{"compound": "FeTiB", "space_group": "Pnma, No. 62", "method": "PBEsol", "theoretical density [g/cm^3]": 6.24, "electronic DOS g(E_F) [per eV per atom]": 0.57}
{"compound": "MgLi2Cl4", "space_group": "I-4, No. 82", "method": "PBE", "theoretical density [g/cm^3]": 1.71, "decomposition energy (negative if stable) [meV/atom]": 36, "cohesive energy per atom [eV atom⁻¹]": 3.34}